SnGeSe2Te2 (P1) by PBEsol → formation energy from the elements -0.1 eV/atom
Zn3SeTe2 (P63mc) by r²SCAN → electron band mass 0.14 m0
U2SbN2 (I4/mmm), (100) facet, 7.6 Å thick film by PBEsol+D3(BJ)-ATM → specific surface energy 1.9 J/m2
Mo2Sb3 (C2/m), (100) facet, 11.8 Å thick film by HSE06 → N(E) within ~0.2 eV of E_F 0.284 states/eV per atom